According to r²SCAN, an interstitial Cu atom (Cu_i) in ordered Cd0.5Zn0.5Se0.5S0.5 [R3m] has a volume that one added Cu atom takes up of 15.9 Å³ and a change of the cell's net moment with one Cu atom added of 0.00 μB.